Simulation summary

We ran PBE0-D3(BJ)//ωB97X-D3(BJ) on the reactant complex of the gas-phase protolysis Pt(CH3)(NH2)2Cp + NH3 → Pt(NH2)3Cp + CH4 (singlet) (remark: not checked against measurements) and found that its enthalpy at 298 K relative to the separated reactants is -44.8 kJ/mol.
We ran r2SCAN+rVV10 on the band of the antisymmetric Mo-O stretch of O bonded to Hf and Mo (2 modes per cell) at the reacting site before the step O-H* + O-MoO2Cl* → (O)2MoO2* + HCl (earlier: MoO2Cl2 binds at O-H and loses Cl as HCl) on HfO<sub>2</sub>(-111) (monoclinic, hydroxylated, terminal OH 2.3/nm², bridging OH 2.3/nm²) (1.3 nm² cell) (remark: other bonds also changed, which the equation doesn't show) and found that its mean length of the stretching bonds is 1.774 Å and its Cartesian force constant between the bond's two atoms (along the bond) is 31.4 eV/Å².
When vacancy-mediated migration of Si in V<sub>2</sub>N (P-31m) (on V's site, paired with a vacancy of V) is calculated with DFT-r2SCAN (remark: not checked against measurements), the solute-vacancy binding energy (positive if they attract) is 0.66 eV.
We ran HISS on Ni<sub>Ti</sub> in rutile (TiO<sub>2</sub>) (net spin 1 μB at charge +1 and 0 μB at charge 0) (remark: one charge is never the lowest (negative U); the spin is unsure; the same atoms are lower as another defect; a lower electronic state was found; depends on the cell's size; the host also self-traps holes; such values missed their lab check) and found that its vertical photoionization energy (hole release from charge +1) is 2.05 eV.
We ran r2SCAN+rVV10 on a neutral S atom on Si's site in Br-passivated Si(001)-(2×1) (2.36 nm² cell) (remark: includes a rearrangement of the surface) and found that its mean length of the S atom's bonds to the host (in the top atomic layer) is 2.33 Å and its mean length of the S atom's bonds to the host (in the third atomic layer (under a dimer row)) is 2.29 Å.
When interstitial S in Ti2N (P42/mnm) (S takes a site of N and pushes that atom out, under 1 bar of S2, if no compound forms) is calculated with DFT-r2SCAN (remark: not checked against measurements; the lowest interstitial has a host atom off its site, which may take a high barrier to reach; in the undisturbed crystal it would dissolve less, bind to vacancies more strongly and perhaps move faster; beyond the dilute limit, so only a formal value), the log10 of the solubility in S atoms per host atom (100 °C) is 4.8, the log10 of the solubility in S atoms per host atom (400 °C) is 0.5 and the log10 of the solubility in S atoms per host atom (800 °C) is -1.5.
We ran DFT-r2SCAN on Zn- and Mo-codoped o-ZrO<sub>2</sub> (Pca2₁), Zn at 6.25% and Mo at 6.25% of the cation sublattice (stress-free, one quasi-random Zr28Zn2Mo2O64 cell, single domain, axis 1 the long one and 3 along the polarization as counted from fluorite) (remark: not checked against measurements) and found that its elastic constant C11 is 217 GPa, its elastic constant C22 is 330 GPa, its elastic constant C33 is 341 GPa, its elastic constant C23 is 99 GPa, its elastic constant C13 is 47 GPa and its elastic constant C12 is 67 GPa.
We ran r2SCAN molecular dynamics on the recoil ejection of F from the surface of tungsten (110) (clean starting surface, added fluorine coverage 21.2 nm⁻²) (kick along the outward normal to the F atom, which has 1 F-W bond to the surface and is outermost, 0.85 nm² cell at 0 K, one trajectory after a recoil of 6.779 eV) and found that its greatest force pulling the F back is 4.84 eV/Å, its rise of the F at the greatest force is 0.44 Å, its angle of its flight from the normal (as the F comes clear) is 8 degrees, its kinetic energy of its lateral motion (as the F comes clear) is 0.01 eV, its kinetic energy of the slab (as the F comes clear) is 0.57 eV and its largest displacement in the slab (as the F comes clear) is 0.45 Å.
When a Ga atom (bonded to 4 O; 3.83 Å from the defect) at an O vacancy holding one H (charge +1; as H on metal; the missing O was bonded to 3 Ga; nearest metals Ga at 1.7 Å, Ga at 1.9 Å, Ga at 2.3 Å, Ga at 3.0 Å and Ga at 3.7 Å) in a-Ga<sub>2</sub>O<sub>3</sub> is calculated with DFT-r2SCAN (remark: such values missed their lab check; a learned potential made the glass), the quadrupole coupling C_Q of ⁷¹Ga is -14.9 MHz and the field-gradient asymmetry η is 0.35.
We ran DFT-r2SCAN on the 12 O atoms (those within 4 Å of the defect) at an O vacancy holding one H (charge -1; as H on metal; the missing O was bonded to 4 In; nearest metals In at 2.2 Å, In at 2.3 Å, In at 2.5 Å, In at 2.6 Å and Ga at 3.5 Å) in a-InGaZnO (In:Ga:Zn = 3:1:1) (remark: not checked against measurements; a learned potential made the glass; it may ionize in a larger cell; metals trap two of the electrons, and in HSE06 such forms are almost never as stable as charge +1; without the cell's charged background, about 0.2 eV higher per unit of positive charge) and found that its mean initial-state O 1s binding-energy shift (relative to the same atoms without the defect) is 0.03 eV.
We ran ωB97M-V without VV10//ωB97X-D3(BJ) on gaseous NbCl4(NEtMe) (name: tetrachloro(ethylmethylamido)niobium) and found that its dipole moment is 5.18 D.
We ran rev-vdW-DF2 on Ta(NH<sub>3</sub>)Br<sub>5</sub>* dissociation into TaBr<sub>5</sub>* + NH<sub>3</sub>* on the nitrogen-terminated (10-11) surface of ε-TaN (remark: this method missed its lab check; the path may rise further; only an estimate, as no saddle converged; a reactant or product has no intact minimum; further bonds break past the saddle) and found that its activation barrier from the adsorbed reactant is 0.26 eV.